r2SCAN+rVV10 run on Zn₃TeSe₂ (Cc) finished: bulk elastic modulus = 62 GPa